Simulation summary

ZrSSe (P3m1), neutral selenium vacancy, 27-atom cell; rev-vdW-DF2 (remark: doubtful); total magnetization of the cell 0.275 μ_B; highest spin moment of any atom 0.029 μ_B
cubic AlF3, neutral hydrogen at an interstitial site, 32-atom cell; LDA; total magnetization of the cell 1 μ_B; highest spin moment of any atom 0.858 μ_B
Hf3ZrO8 (P-4m2), neutral zirconium vacancy, 48-atom cell; PBE (remark: doubtful); total magnetization of the cell 4.001 μ_B; highest spin moment of any atom 0.546 μ_B
TiSi5C6 (P3m1), scandium dopant on a titanium site, 1 in 4; PBE; total magnetization of the cell 0.913 μ_B; highest spin moment of any atom 0.106 μ_B
CrO3 (Ama2), neutral chromium vacancy, 32-atom cell; LDA; total magnetization of the cell 0.000 μ_B; highest spin moment of any atom 0.000 μ_B
cubic BaSnO3 (Pm-3m), neutral tin vacancy, 40-atom cell; PW91 (remark: doubtful: the moment doesn't fit the electron count, so bands are partly filled on this k-mesh); total magnetization of the cell 3.338 μ_B; highest spin moment of any atom 0.304 μ_B
Si2GeN4 (P1), antimony dopant on a germanium site (site 2 of 4), 1 in 4; PBE+D3(BJ); total magnetization of the cell 1 μ_B; highest spin moment of any atom 0.449 μ_B
Mn2HfTiO6 (R3), niobium dopant on a hafnium site, 1 in 4; PBEsol; total magnetization of the cell 1 μ_B; highest spin moment of any atom 4.433 μ_B
TaVO5 (Pnma), Ti substituting for V, 1 in 4; r2SCAN (remark: doubtful); total magnetization of the cell 0.500 μ_B; highest spin moment of any atom 0.084 μ_B
CuPt-ordered In2PAs, neutral indium-on-phosphorus antisite, 28-atom cell; r2SCAN (remark: doubtful: the moment doesn't fit the electron count, so bands are partly filled on this k-mesh); total magnetization of the cell 1.254 μ_B; highest spin moment of any atom 0.187 μ_B
LaCeBr6 (P-6), S substituting for Br (next to 8 Br, 1 Ce and 2 La), 16.7% S; PBE; total magnetization of the cell 0.000 μ_B; highest spin moment of any atom 0.000 μ_B
SrLaAlO4 (I4mm), lead dopant on an aluminum site, 1 in 5; r2SCAN; total magnetization of the cell 1 μ_B; highest spin moment of any atom 0.271 μ_B
α-Ge3N4, sulfur dopant on a nitrogen site (site 3 of 4), 1 in 16; PBE; total magnetization of the cell 1 μ_B; highest spin moment of any atom 0.518 μ_B
alpha-quartz SiO2, hydrogen dopant on an oxygen site, 1 in 18; PBE+D3(BJ); total magnetization of the cell 1 μ_B; highest spin moment of any atom 0.751 μ_B
Mg2Zn3O5 (Imm2), copper dopant on a magnesium site, 1 in 6; r2SCAN; total magnetization of the cell 1 μ_B; highest spin moment of any atom 0.653 μ_B
sulvanite Cu3NbS4 (P-43m), neutral niobium vacancy, 32-atom cell; PBE; total magnetization of the cell 1 μ_B; highest spin moment of any atom 0.095 μ_B